DFT results

We ran PBEsol on monoclinic LiIn2Se3I (space group Cm) and found that its electron effective mass is 0.19 electron masses.
When trigonal ordered NaTaSe1.5S0.5 (space group P3m1) is calculated with LDA, the electron effective mass is 0.45 electron masses.
When orthorhombic Cs2GeClBr3 (space group Immm) ((001)-plane biaxial strain: -2%) is calculated with HSE06, the electron effective mass is 0.18 electron masses.
We ran mTASK on tetragonal ordered Ga0.2Al0.8N (space group I4/m) (-4.5% strain applied along the [100] axis) and found that its electron effective mass is 0.47 electron masses.
We ran r2SCAN on orthorhombic POBr3 (space group Aem2) and found that its electron effective mass is 1.46 electron masses.
When perovskite KTaO3 (biaxially strained by +2% in the (110) plane, cell otherwise fixed) is calculated with r2SCAN, the electron effective mass is 0.43 electron masses. When unstrained KTaO3 (perovskite, Pm-3m) is measured, the electron mass is 0.69 m_e.
When tetragonal ordered Mg0.25Cd0.75Te (space group P-4m2) is calculated with TASK, the electron effective mass is 0.17 electron masses.
When trigonal strontium lead sulfide (Sr5PbS6) (space group P-31m) is calculated with r2SCAN, the electron effective mass is 1.01 electron masses.
We ran r2SCAN+D3(BJ) on C2N2 (space group Pbca) (at 2 GPa) and found that its electron effective mass is 1.70 electron masses.
When rhombohedral strontium tin titanium oxide (SrSnTi2O6) (space group R3) (cell parameters taken from SrSnHf2O6) is calculated with r2SCAN (remark: doubtful), the electron effective mass is 4.00 electron masses.
We ran AK13 on tetragonal Cd5OTe4 (space group I-4m2) (under 1 GPa) and found that its electron effective mass is 0.15 electron masses.
When cubic lithium gallium nitride (Li3GaN2) (space group Ia-3) ((110)-plane biaxial strain: -2%) is calculated with r2SCAN, the electron effective mass is 0.37 electron masses.
We ran HSE06 on tetragonal NaMnAsO4 (space group I-4) and found that its electron effective mass is 0.45 electron masses.
When monoclinic C8H18N2Te4 (space group C2/m) (under 0.5 GPa) is calculated with HSE06+D3(BJ), the electron effective mass is 1.21 electron masses.
We ran PBEsol on BaSr2GaO4F (space group I4/mcm) and found that its electron effective mass is 0.38 electron masses.
When monoclinic SnZrSSe3 (space group P21/m) is calculated with LDA, the electron effective mass is 0.80 electron masses.